Simulation summary

formula	symmetry	theory	DOS within ~0.4 eV of E_F [states/eV per atom]
Sr2In2Bi2As	C2/m, monoclinic	SCAN+rVV10	0.319